Computed values

compound	space group	case	method	remark	work function [eV]
CoPt3	#166	(11-20) facet, film thickness 8.2 Å	HSE12s	-	4.75
AuCuSn2	R-3	(11-20) surface, 7.3 Å film	DFT (r2SCAN)	-	4.42
CaGaGeRh2	#107	(100) facet, film thickness 6.2 Å	hybrid DFT (HSE06)	-	3.98
FeIn4Ir5	#123	(110) facet, film thickness 8.5 Å	DFT (r2SCAN)	-	4.71
ZrCoSi	P4/nmm	(100) surface, 16.7 Å film	r2SCAN+rVV10	-	3.99
PtRuTa2	#139	(100) facet, film thickness 4.0 Å	DFT (PBEsol)	-	4.37
CuRh5	#123	(101) facet, film thickness 10.4 Å	r2SCAN+SOC	-	4.67
AsNbSe5	-	atomically thin sheet	r2SCAN+rVV10	doubtful: the k-mesh, or the interpolation on it, may be too coarse	4.85
AlCu5Zn2	#139	(100) facet, film thickness 5.6 Å	hybrid DFT (HSE06)	-	4.36
Hf2IrO8Ti	-	(010) thin film, ~10 Å thick ({110} of the parent tetragonal lattice), outermost O replaced by S	DFT (LDA)	doubtful	5.94
NbTi	#123	(110) facet, film thickness 14.5 Å	r2SCAN+SOC	-	4.65
AuBi2Ca	#129	(101) facet, film thickness 12.6 Å	hybrid DFT (HSE06)	-	4.16
ScHf3Pt2	Pmc21	(010) surface, 8.1 Å film	r2SCAN+SOC	-	3.63
Ga2S4Sb	#87	(100) facet, film thickness 14.4 Å	rev-vdW-DF2	-	5.70
Au3NiPd2Sn6	#12	(110) facet, film thickness 12.1 Å	hybrid DFT (HSE06)	-	4.40
CrRu2	#12	(100) facet, film thickness 13.9 Å	v2-sregTM	-	4.52